Ti2RhC (space group R-3m), (11-20) surface, 8.9 Å film by r2SCAN+SOC → workfunction 3.55 eV
tetragonal LaAg$_2$Si$_2$ (space group I4/mmm), (100) slab, 4.3 Å film by PBEsol → workfunction 3.76 eV
MoPt$_5$, thin film exposing the (010) face, about 12 Å thick, with Au for the outermost Pt by v2-sregTM → workfunction 5.20 eV
SrIrIn$_2$, thin film exposing the (001) face, about 8 Å thick by LDA → workfunction 3.76 eV
tetragonal SrCoZnP (space group P4/nmm), (101) slab, 3.5 Å film by r2SCAN (remark: doubtful) → workfunction 4.07 eV
monoclinic FeSeO (space group P2$_1$/c), (010) slab, 5.2 Å film by PBEsol → workfunction 5.36 eV
CsMo$_3$Te$_3$, thin film exposing the (10-10) face, about 9 Å thick by rVV10 (remark: doubtful) → workfunction 2.98 eV
tetragonal Li$_2$InSbSe$_4$ (space group I-4m2), (100) slab, 13.9 Å film by PBEsol → workfunction 4.84 eV
monoclinic NbTi$_2$SnS$_8$ (space group C2), freestanding sheet, 1 layer by rVV10 → workfunction 5.83 eV
orthorhombic La$_2$Ni$_2$Ga (space group Cmmm), (100) slab, 7.9 Å film by PBEsol → workfunction 3.04 eV
orthorhombic Ti$_3$Rh (space group Cmcm), (001) slab, 4.4 Å film by r2SCAN → workfunction 4.03 eV
rhombohedral Mg$_4$Pt$_2$PdAu (space group R-3m), (10-10) slab, 5.2 Å film by PBEsol → workfunction 4.04 eV